Calculated properties

Crystal; Symmetry; Case; Theory; Remark; Formation energy [eV]
La5Ru3Ga2; No. 199; neutral Ru-on-La antisite defect (4-fold site), 40-site supercell, all Δμ = 0 relative to the elemental phases; PET-OMAD-S (machine-learned potential); -; 2.2
SrPd3P; No. 12; neutral Pd-on-Sr antisite defect, 30-site supercell, all Δμ = 0 relative to the elemental phases; DFT-HSE06; doubtful: it includes the strain energy of another functional's geometry; 3.5